Computed values

When tetragonal silver actinium lead selenide AgAcPb2Se4 (space group I4/mmm) is calculated with r²SCAN, the hole effective mass (harmonic mean over directions) is 0.147 m0.
When rhombohedral Al4InSbAs4 (space group R3m) is calculated with vdW-DF3-opt1, the hole effective mass (harmonic mean over directions) is 0.209 m0.
When monoclinic magnesium vanadium fluoride MgV2F6 (space group C2/m) is calculated with HSE06+D3(BJ) (remark: not the ground state; doubtful), the hole effective mass (harmonic mean over directions) is 6.483 m0.
We ran MS-B86bl on trigonal MgBaS2O8 (space group P-3m1) (remark: doubtful) and found that its hole effective mass (harmonic mean over directions) is 2.374 m0.
We ran GGA-PBEsol on hexagonal rubidium arsenate (space group P6_3) (remark: doubtful) and found that its hole effective mass (harmonic mean over directions) is 6.902 m0.
We ran GGA-PBEsol on tetragonal CdSr2O2ClBr (space group I4mm) and found that its hole effective mass (harmonic mean over directions) is 0.602 m0, its G_VRH is 24.40 GPa, its Young's modulus (Voigt–Reuss–Hill average) is 64.44 GPa, its C11 is 127.7 GPa and its C12 is 69.54 GPa.
We ran r²SCAN+D3(BJ)-ATM on monoclinic rubidium yttrium scandium sulfide Rb2YScS4 (space group P2/m) and found that its hole effective mass (harmonic mean over directions) is 0.558 m0.
When rhombohedral silver lead tin chloride Ag2PbSnCl6 (space group R3) is calculated with N12-SX, the hole effective mass (harmonic mean over directions) is 1.230 m0.